DFT results

Formula, Space group, System, measured, Theory, Remark, Formation energy [eV/atom]
HfTaSe4 (hafnium tantalum selenide), No. 12, "2D sheet, 1L", -, PET-OMAD-S (machine-learned potential), doubtful: it includes the strain energy of another functional's geometry, -1.03
intermetallic Sc3Al, No. 221, -, -, PBEsol, -, -0.26
ZrSiC2, No. 8, -, -, PET-MAD-S 1.6 (machine-learned potential), -, -0.15
Ge3N4, I-43d, -, "Ge3N4 (phase not stated): formation enthalpy -15.1 kcal/mol, or -0.0935 eV/atom (298 K)", r2SCAN, -, -0.11
Ta2WSi6, C222, -, -, SevenNet-0 (machine-learned potential), -, -0.45
Ru2PtNi, Pmmm, -, -, optB88-vdW, -, 0.12
Hf3P2S3, P-62m, -, -, revPBE, -, -1.07
tetradymite-type Sb2SeTe2, -, "2D sheet, 1L", -, PW91, doubtful: it includes the strain energy of another functional's geometry, -0.18